Calculated properties

At the r²SCAN level, BaPd2GeSb (P4/nmm) shows a plasma frequency of 4.58 eV, a rms Fermi velocity of 5.90 ×10⁵ m/s, a resistivity times mean free path of 14.6 ×10⁻¹⁶ Ω m², a lowest plasma frequency of 3.26 eV, a highest plasma frequency of 5.12 eV and a resistivity times mean free path along best axis of 11.7 ×10⁻¹⁶ Ω m². At the r²SCAN level, Pt12AgSn3 (P4/mmm) shows a plasma frequency of 3.12 eV, a rms Fermi velocity of 2.99 ×10⁵ m/s, a resistivity times mean free path of 17.3 ×10⁻¹⁶ Ω m², a lowest plasma frequency of 1.92 eV, a highest plasma frequency of 3.57 eV and a resistivity times mean free path along best axis of 13.9 ×10⁻¹⁶ Ω m². According to r²SCAN, CaAg3O4 (Pm-3n) has a plasma frequency of 2.97 eV, a rms Fermi velocity of 3.63 ×10⁵ m/s and a resistivity times mean free path of 20.6 ×10⁻¹⁶ Ω m². According to r²SCAN, Sc2Ag4Zn5 (Fmmm) has a plasma frequency of 3.93 eV, a rms Fermi velocity of 4.30 ×10⁵ m/s, a resistivity times mean free path of 15.2 ×10⁻¹⁶ Ω m², a lowest plasma frequency of 3.42 eV, a highest plasma frequency of 4.38 eV and a resistivity times mean free path along best axis of 13.2 ×10⁻¹⁶ Ω m². At the r²SCAN level, TaV5Mo6 (Immm) shows a plasma frequency of 7.17 eV, a rms Fermi velocity of 6.94 ×10⁵ m/s, a resistivity times mean free path of 7.01 ×10⁻¹⁶ Ω m², a lowest plasma frequency of 6.61 eV, a highest plasma frequency of 7.69 eV and a resistivity times mean free path along best axis of 6.18 ×10⁻¹⁶ Ω m². According to r²SCAN, VCr5Ir6 (Immm) has a plasma frequency of 3.68 eV, a rms Fermi velocity of 2.79 ×10⁵ m/s, a resistivity times mean free path of 11.3 ×10⁻¹⁶ Ω m², a lowest plasma frequency of 3.10 eV, a highest plasma frequency of 4.46 eV and a resistivity times mean free path along best axis of 7.80 ×10⁻¹⁶ Ω m². At the r²SCAN level, Sr2Ir3AuGe4 (P-4m2) shows a plasma frequency of 3.86 eV, a rms Fermi velocity of 4.37 ×10⁵ m/s, a resistivity times mean free path of 15.5 ×10⁻¹⁶ Ω m², a lowest plasma frequency of 2.44 eV, a highest plasma frequency of 4.40 eV and a resistivity times mean free path along best axis of 12.3 ×10⁻¹⁶ Ω m². At the r²SCAN level, Ti2Mn3Si (P63/mmc) shows a plasma frequency of 2.42 eV, a rms Fermi velocity of 2.26 ×10⁵ m/s, a resistivity times mean free path of 20.1 ×10⁻¹⁶ Ω m², a lowest plasma frequency of 2.30 eV, a highest plasma frequency of 2.65 eV and a resistivity times mean free path along best axis of 17.6 ×10⁻¹⁶ Ω m².